Calculated properties

Q: What does optB86b-vdW give for ZrCd3 in Pm-3m?
A: The DOS within ~0.2 eV of E_F is 0.826 states/eV per atom and the mean Fermi velocity ⟨v_F⟩ is 3.835 10⁵ m/s.